Simulation summary

lone Zr adatom on the dehydroxylated, siloxane-reconstructed α-quartz SiO2(0001) surface; rev-vdW-DF2 (remark: the same calculation in r2SCAN+rVV10 missed its lab check on metal adatoms); Eb of the adatom relative to the free atom (negative = bound): -0.464 eV
hafnium mononitride in Fm-3m, Sn-for-N substitution (Sn_N); PBEsol on r²SCAN geometries (remark: not checked against measurements); Sn impurity formation energy, referenced to bulk Sn and N2: 10.82 eV
rearranged form of amorphous HfO2 with F, then modified (O replaced by 2 F: 3.3 per nm²), recoil ejection of HfF5 from the surface, HfF5 (bridging ligands included) given a 15.99 eV kick normal to and out of the surface, 1 Hf-O, 1 Hf-F and 4 F-Hf bonds to the surface, Hf lying 2.21 Å below the top atom, 1.19 nm² lateral cell, 0 K, one MD run; r²SCAN molecular dynamics (remark: may be off, as the trajectory didn't conserve energy well; a learned potential made the glass); instantaneous restoring force experienced by the HfF5 moiety at time 15.97 fs: 5.82 eV/Å; instantaneous restoring force experienced by the HfF5 moiety at time 32.35 fs: 4.71 eV/Å; instantaneous restoring force experienced by the HfF5 moiety at time 53.14 fs: 3.15 eV/Å; instantaneous restoring force experienced by the HfF5 moiety at time 72.81 fs: 2.30 eV/Å; instantaneous restoring force experienced by the HfF5 moiety at time 93.38 fs: 1.49 eV/Å; instantaneous restoring force experienced by the HfF5 moiety at time 117.95 fs: 1.36 eV/Å
F in a subsurface interstitial site below the Si-terminated (10-11) face of MoSi2 in its hexagonal form, areal fluorine concentration 1.4 nm⁻², lowest-energy configuration with the atom 2.15–4.3 Å below the surface; BEEF-vdW on rescaled rev-vdW-DF2 geometries (remark: the same calculation in rev-vdW-DF2 missed its lab check on pure metals; metastable, as a structure with a displaced host atom lies lower); formation energy of absorbed fluorine from HF(g) with ½ H2(g) as byproduct (negative means exothermic): 3.73 eV; ΔE vs. F(ads): 4.95 eV
pristine amorphous Al2O3 surface, reaction AlCl3(PMe3)* + PMe3(g) → AlCl3(PMe3)2* at a top Al atom (originally bonded to 3 O), surface unit cell of 1.11 nm²; r²SCAN+rVV10 (remark: not checked against measurements; a state may be metastable; crowded by its periodic images; one patch of a glass that a learned potential made); energy change on ligand uptake: -0.27 eV
amorphous In-Zn-O with In:Zn = 2:1, In atom (neighbours O at 2.01, 2.06 and 2.08 Å; nearest metal In at 2.99 Å; 2.94 Å from the defect) with the most spin in its sphere at an O vacancy holding one H (charge 0; as H on metal; the missing O was bonded to 3 In; nearest metals In at 2.1 Å, In at 2.2 Å, In at 2.8 Å, In at 2.9 Å and In at 3.5 Å); HSE06 on r²SCAN geometries (remark: a learned potential made the glass; the structure isn't a minimum in HSE06; this form is never the stable one in HSE06); s-like net spin within the atom's PAW radius: 0.070 electrons; np↑ − np↓ within the atomic PAW sphere: 0.072 electrons; on-site d spin population (PAW sphere): 0.011 electrons
reaction Ir(C2H4)2(acac)* → Ir(CH3C(O)CC(CH3)O)(C2H4)2* + H* on Ir(211) precovered with 7.7 O per nm², 1.82 nm² cell, acac: acetylacetonate; RPBE//rev-vdW-DF2 (remark: the reactant is unbound in this method, so this means little); transition-state energy relative to the adsorbed reactant: 2.41 eV
reaction Mo((CH3)3CN)2Cl2* → Mo((CH3)3CN)Cl2* + (CH3)3CN* on Mo(110) precovered with 3.4 C2H5 per nm², 1.75 nm² surface supercell; harmonic transition-state theory on RPBE//rev-vdW-DF2 (remark: may be too fast, as any rise to the separated fragments isn't counted); log10 of the reactive sticking probability at 300 °C, assuming no blocking by the layer: -20.1
amorphous In-Ga-O with In:Ga = 1:5, O atom (neighbours Ga at 1.81 Å (which has 4 O), Ga at 1.88 Å (5 O), In at 2.16 Å (5 O); 2.51 Å from the defect) at an O vacancy holding one H (charge -1; as H on metal; the missing O was bonded to 1 In and 2 Ga; nearest metals Ga at 1.3 Å, Ga at 2.0 Å, In at 2.2 Å, Ga at 3.5 Å and Ga at 3.6 Å); HSE06 on r²SCAN geometries (remark: such values missed their lab check; a learned potential made the glass; metals trap two of the electrons, and in HSE06 such forms are almost never as stable as charge +1); C_Q (e²qQ/h) of ¹⁷O: 5.74 MHz; quadrupolar asymmetry: 0.52
aqueous cleavage of the Si-Si bond of SiH(OSiH3)(SiH3)-SiH3 (a cluster model of silicon's native oxide) by HF2⁻ with NH4⁺, associative reaction path, 1 M etchant as a preformed complex, 3 added explicit waters; PBE0-D3(BJ)/SMD//B3LYP-D4 (remark: this method missed its lab check); G(product complex) − G(separated reactants) at 25 °C: -67.9 kJ mol⁻¹
Si-O bond breaking by acid hydrolysis (H3O⁺, aqueous) in the Si(CH3)(OH)2-OSiH3 cluster model of a low-dielectric-constant organosilicate, 4 additional explicit H₂O, etchant at 1 mol L⁻¹, associative reaction path; r²SCAN-D4/SMD//B3LYP-D4 (remark: this method missed its lab check; probably too high, as the hydronium must stay beside the bond); activation free energy at 25 °C (largest rise from the reactants or any earlier minimum): 79.0 kJ mol⁻¹; log10 of the per-bond transition state theory rate in s⁻¹ at 25 °C in 1 M etchant: -1.0
amorphous HfO2 on an amorphous InGaZnO4 substrate, O atom (bonded to 1 H at 0.98 Å and 2 Ga at 1.86 to 1.90 Å; bonded to the added H; 4.2 Å into the amorphous InGaZnO4 from the interface) at a Ga vacancy with added 2 H (charge +2; spin moment 1 μB; 2.3 Å into the amorphous InGaZnO4 from the interface) in a stack; PBEsol ΔSCF on HSE06 geometries (remark: atoms' shifts narrowly missed their lab check; one small model of the interface; the mean of any spin-split line; includes a wider rearrangement of the stack; atoms move off their sites); O 1s XPS peak shift toward higher binding energy from the average position inside the amorphous InGaZnO4 before the defect is introduced: 1.86 eV
a shorted capacitor of polar (Pca21) ZrO2 (001) between Mo(110) electrodes, 8 cation planes thick, bcc Mo strained to fit the film, abrupt single-domain model, polarization counted from cubic fluorite, with 1/2 O removed and 1/2 F added for each outermost cation at its top interface, polarized away from the top interface, planes counted from the interface that the polarization points away from; r²SCAN+rVV10 (remark: not checked against measurements); mean cation Bader charge q_Bader in cation plane 7: 2.67 e; mean cation Bader charge q_Bader in cation plane 8: 2.27 e
wurtzite beryllia, C-for-Be substitution (C_Be), charge state -2, off-site C (interstitial–vacancy-like), free-carrier scattering neglected, defect concentration 1×10²⁰ cm⁻³, directionally averaged; r²SCAN + T-matrix and Boltzmann transport (remark: this method missed its lab check on dopants that give free carriers; the defect's scattering is probably a little low); κL at 200 K: 166 W/(m K); κL at 400 K: 102 W/(m K); κL at 600 K: 77.3 W/(m K)
amorphous Ga-Zn-O with Ga:Zn = 1:1, O atom (bonded to 2 Ga and 1 Zn; 2.01 Å from the defect) at an O vacancy (charge +2; the missing O was bonded to 1 Ga and 2 Zn; nearest metals Zn at 2.5 Å, Zn at 2.5 Å, Ga at 2.8 Å, Ga at 3.1 Å and Ga at 3.4 Å); DFT-r2SCAN (remark: not checked against measurements; a learned potential made the glass; includes a lasting rearrangement of the glass; without the cell's charged background, about 0.2 eV higher per unit of positive charge; with the core hole its sign may differ); O 1s binding energy shift in the initial-state approximation, relative to the O mean in the pristine film: -0.26 eV; initial-state ΔBE(O 1s) vs. the same atom without the defect: 0.09 eV
cubic diamond (carbon), vacancy-Si pair (V_C–Si_C), spin-polarized, total moment 1 μB at charge state -1 and 0 μB at charge state -2; DD-r²SCAN (remark: such values missed their lab check); structural relaxation energy of the q = -1 state from the atomic positions of the q = -2 state: 0.08 eV; dimensionless Huang–Rhys coupling constant S for the defect relaxing in charge state -1 from its charge -2 geometry: 0.84; effective vibrational energy ħΩ of the charge -1 state along the -1/-2 configuration coordinate: 99 meV; structural relaxation energy of the q = -2 state from the atomic positions of the q = -1 state: 0.09 eV; dimensionless Huang–Rhys coupling constant S for the defect relaxing in charge state -2 from its charge -1 geometry: 0.84; effective vibrational energy ħΩ of the charge -2 state along the -1/-2 configuration coordinate: 102 meV
amorphous indium gallium zinc oxide with an atomic ratio of In:Ga:Zn = 1:4:1, Ga atom (neighbours O at 1.84, 1.86, 1.88 and 1.89 Å; nearest metal Ga at 3.14 Å; 4.95 Å from the defect) at an O vacancy with one H 3.0 Å away (charge 0; as a hydroxyl; the missing O was bonded to 1 In and 2 Ga; the metals nearest to the vacant site are Ga at 1.4 Å, In at 1.7 Å, Ga at 1.7 Å, Ga at 3.3 Å and Ga at 3.4 Å); DFT-r2SCAN (remark: not checked against measurements; a learned potential made the glass; it may ionize in a larger cell; this method's Ga and In couplings were 30 to 70% too small in two measured radicals; the isotropic part lacks core polarization); isotropic hyperfine parameter for ⁶⁹Ga: 248 MHz; principal ⁶⁹Ga hyperfine coupling constant of smallest magnitude: 244 MHz; intermediate-magnitude principal component of the gallium-69 hyperfine interaction: 244 MHz; principal ⁶⁹Ga HFCC (largest in magnitude): 257 MHz
Si(111) with an on-top Cl monolayer (one per top Si) in which F replaces Cl at an areal density of 0.9 nm⁻², recoil ejection of SiF from the surface, T = 0 K, supercell area 1.15 nm², outward normal recoil of the whole SiF species, with its Si atom 2.07 Å deeper than the topmost atom and 3 Si–Si bonds to the surface; r²SCAN molecular dynamics (remark: not checked against measurements); est. post-escape outward K.E. of SiF (recoil energy 7.732 eV): 0.40 eV; est. post-escape outward K.E. of SiF (recoil energy 8.962 eV): 1.77 eV
gaseous AlCl(SMe), name: chloro(methanethiolato)aluminium; binary-encounter-Bethe (BEB) theory on G0W0 levels//ωB97X-D3(BJ) (remark: this method missed its lab check); peak total electron-impact ionisation cross-section: 14.0 Å²
InGaZnO4 in P2/m, Hf on In's site next to interstitial O, with its cations ordered, on the In site with 6 O neighbours at a mean 2.19 Å, net spin 1 μB at charge +2 and 0 μB at charge +1; DFT-HSE06 (remark: such barriers missed their lab check, and real ones can be far lower); classical electron capture barrier at charge +2 from the configuration coordinate diagram: 0.15 eV; classical hole capture barrier at charge +1 from the configuration coordinate diagram: 0.12 eV
bond scission in AlH(CH3)2* to give AlH(CH3)* and CH3* on Al-terminated Al3Ta(110) with a pre-existing Ta adlayer of 17.9 atoms per nm², 1.4 nm² surface supercell; rev-vdW-DF2 (remark: this method missed its lab check on clean surfaces' barriers; an adsorbed state may be short-lived; the barrier may be too high, as the path starts above the reactants' lowest state; further bonds break past the saddle); reverse activation barrier from the separately adsorbed products: 0.92 eV
SiO2 on (1-100) GaN, N vacancy (charge +1; 0.6 Å into the GaN from the interface; nearest its centre are O at 0.1 Å, Si at 1.8 Å and Ga at 2.1 Å) in a stack; PBEsol on HSE06 geometries (remark: atoms' shifts narrowly missed their lab check; one small model of the interface; atoms move off their sites); change in N 1s binding energy on introducing the defect (initial-state model, single atom, higher in value of 2 kinds of site 3.3 Å from the defect centre): 0.60 eV
monoclinic ZrO2 in P21/c, Pd on Zr's site, net spin 2 μB at charge +2 and 1 μB at charge +1, in a metastable form at charge +2; HISS + one-dimensional multiphonon theory with HSE06 coupling (remark: the same atoms are lower as another defect; the host also self-traps holes; from an extrapolated curve; such values missed their lab check badly, and real capture can be far faster); direct multiphonon-emission cross section for valence-band hole capture at 300 K, q = +1: 3.2e-17 cm²
tantalum disilicide in P6_222, bound C–vacancy pair, with the vacancy on the Ta site,, C coordinated by 4 Si, vacancy formation energy included, C from CH4 releasing H2, removed Ta referenced to elemental Ta; r²SCAN+rVV10 on rescaled r²SCAN geometries (remark: not checked against measurements); dissolution energy neglecting zero-point vibrations: 7.10 eV; ZPE-corrected solution energy (ZPE from r2SCAN): 6.53 eV